Computed values

tetragonal scandium tantalate (I-4m2) | r²SCAN (remark: doubtful) | CBM effective mass 0.52 m₀
orthorhombic Al₆Mn₃V₂Nb (Imm2) | SCAN+rVV10 | formation energy per atom -0.2 eV/atom
cubic IrRbCs₂H₆ (Fm-3m) | BEEF-vdW | volume per atom 19 Å³/atom
orthorhombic Al₅InP₆ (C222) | PET-OMat-S+D3(BJ) (machine-learned potential) | lowest optical-branch frequency at the BZ center (negative for an imaginary mode) 84.17 cm-1 | κ_l,avg (300 K) 25.47 W/(m·K) | isotopically pure lattice thermal conductivity κ_pure at 300 K, averaged over x, y and z 25.52 W/(m·K)
cubic CdInYLa (F-43m) | LDA | volume per atom 26 Å³/atom
orthorhombic Mg₂SrO₃ (Immm) | GGA-PBEsol | theoretical minimum direct band gap 3.312 eV
rhombohedral ZnCd₃S₂Te₂ (R3m) | HSE | theoretical minimum direct band gap 0.964 eV | hole conductivity effective mass (directional harmonic mean) 0.315 m₀
W2RhC (P63/mmc) | GGA-PBEsol | electronic density of states near the Fermi level (within about 0.2 eV) 0.587 states/eV per atom | G_Hill 133.2 GPa | aggregate Young's modulus Y (VRH) 349.8 GPa | single-crystal elastic constant C11 478.1 GPa | single-crystal elastic constant C12 183.8 GPa | single-crystal elastic constant C13 242.9 GPa
orthorhombic RhSn₂Cu₉ (Immm) | optB86b-vdW (remark: doubtful: it includes the strain energy of another functional's geometry) | enthalpy of mixing ΔH_mix from the I4/mmm end members Cu₃Sn and Cu₃Rh -13.61 meV atom⁻¹
hexagonal GaZnTi (P-6m2) | GGA-PBEsol | intrinsic resistivity at 300 K 32 micro-ohm cm
Ga6N5P (P31m), on the lattice of Al6N5P | r2SCAN0 | theoretical VBM–CBM gap 4.0 eV
orthorhombic PbSn₃Mo₂ (Fmm2) | PET-OMat-S (machine-learned potential) | G_Hill 66.46 GPa | aggregate Young's modulus Y (VRH) 164.3 GPa | highest zone-center phonon frequency of the computed cell 211.2 cm-1 | enthalpy of mixing ΔH_mix from the I4/mcm end members MoSn₂ and MoPb₂ 10.89 meV atom⁻¹ | ν_H 0.236 | longitudinal sound velocity v_l (polycrystalline) 4.463 km s⁻¹